ScNiSi (Imm2) by r2SCAN => formation enthalpy -0.84 eV atom⁻¹
LiSr4AsSe3 (P3m1) by r2SCAN => formation enthalpy -1.96 eV atom⁻¹
GdOBr (P4/nmm) by r²SCAN+rVV10 => formation enthalpy -3.22 eV atom⁻¹
CsNbCl3 (P-6m2) by r²SCAN+rVV10 => formation enthalpy -1.78 eV atom⁻¹
ThSbAs (P4/nmm) by PBE => formation enthalpy -0.99 eV atom⁻¹
K2LaTa2O7 (I4/mmm) by r2SCAN => formation enthalpy -3.00 eV atom⁻¹
La2CoGeO6 (P21/c) by r2SCAN => formation enthalpy -2.72 eV atom⁻¹
Mn4CoIrGa2 (Pmn21) by r2SCAN => formation enthalpy -0.32 eV atom⁻¹
RbBiS2 (R-3m) by LDA => formation enthalpy -0.84 eV atom⁻¹
CuNiTe2O8 (P21/c) by HSE06 => formation enthalpy -0.98 eV atom⁻¹
ThFe2Si2 (I4/mmm) by PBE => formation enthalpy -0.71 eV atom⁻¹
TaMnBe (Imma) by r2SCAN => formation enthalpy -0.15 eV atom⁻¹
Ni3ZnB (Pm-3m) by r2SCAN => formation enthalpy -0.13 eV atom⁻¹
LiYSi (P-62m), spin-paired calculation by r2SCAN => formation enthalpy -0.67 eV atom⁻¹
BaCo2Se2 (I4/mmm) by r2SCAN => formation enthalpy -0.80 eV atom⁻¹
TiVTe (F-43m) by PBE => formation enthalpy 0.19 eV atom⁻¹
Ti13Sb3 (Fm-3) by PBE => formation enthalpy -0.30 eV atom⁻¹
Cs2KMoF6 (Fm-3m) by r2SCAN => formation enthalpy -2.95 eV atom⁻¹
MgNiPtO4 (Imma) by r²SCAN+U => formation enthalpy -1.54 eV atom⁻¹
stannite Cu2HgSnSe4 (I-42m) by HSE06 => formation enthalpy -0.39 eV atom⁻¹
OsSbSe (P21/c) by r²SCAN+rVV10 => formation enthalpy -0.25 eV atom⁻¹
MgCoNiGa (F-43m) by r2SCAN => formation enthalpy -0.19 eV atom⁻¹
Chevrel-phase BaMo6S8 by PBEsol => formation enthalpy -0.99 eV atom⁻¹
K2MgSiS4 (I-4) by HSEsol => formation enthalpy -1.29 eV atom⁻¹
Zr4Ru5Rh2As6 (I4/mmm) by PBE => formation enthalpy -0.73 eV atom⁻¹
Sr2Ru3O10 (C2/m) by r2SCAN => formation enthalpy -1.64 eV atom⁻¹
CsB2F7 (P21212) by PBE => formation enthalpy -2.95 eV atom⁻¹
KAg3O2 (R-3m) by r2SCAN => formation enthalpy -0.46 eV atom⁻¹
K2BaCr2O8 (R-3m) by r2SCAN => formation enthalpy -2.37 eV atom⁻¹
Cs2CdO2 (I4/mmm) by r2SCAN => formation enthalpy -1.20 eV atom⁻¹
Ti3Fe4Sb3 (P3m1) by r2SCAN => formation enthalpy -0.25 eV atom⁻¹
FeZrCl6 (C2/c) by r²SCAN+U => formation enthalpy -1.76 eV atom⁻¹